Simulation summary

Ca₂AsP₅ in Cm, No. 8; r2SCAN; average nearest-neighbor distance around As (CN = 2): 2.309 Å; average nearest-neighbor distance around P (CN = 2): 2.223 Å